Calculated properties

Task: estimate the DFT (r2SCAN) result for one chlorine atom introduced into the amorphous Ti35Si22N43 structure (multi-cell average, minimum-energy site) (remark: a most stable site has a host atom moved to another place, and a lower one may have been missed; a learned potential made the glass).
Answer: coordination number of Cl 5.3